SevenNet-0 (machine-learned potential) predicts that RhYLiSb in No. 216 has a formation energy of -0.79 eV per atom.
r²SCAN gives TlAuPdZr in No. 216 a density of 13.05 g/cm³, a mean distance to the nearest neighbour of 2.915 Å, a lattice constant a of 6.731 Å and a mean distance from the Tl site to its 8 nearest neighbours of 2.915 Å.